Calculated properties

Compound & Space group & Case & Theory & E$_{form}$ [eV atom⁻¹] \\
\hline
B4 Tl2 Zr3 & P$\bar{3}$m1 & - & r²SCAN & -0.67 \\
Hg1 K2 Pb1 S4 & I$\bar{4}$2m & - & r2SCAN+rVV10 & -0.75 \\
Cs1 Ge2 Li1 S6 Y2 & R$\bar{3}$ & - & r2SCAN+rVV10 & -1.43 \\
defect chalcopyrite ZnGa$_{2}$S$_{4}$ & I$\bar{4}$ & - & r²SCAN & -0.90 \\
Br3 In1 Tl1 & P2$_{1}$/c & - & r2SCAN+rVV10 & -0.91 \\
As2 Na1 Nb1 Si2 Zr1 & I4mm & non-spin-polarized & r²SCAN & -0.69 \\
Nd7B8C8TeSeS3 & Aea2 & - & r2SCAN+rVV10 & -1.00 \\
Al1 O32 W8 Y7 & Fmm2 & - & r2SCAN+U & -2.87 \\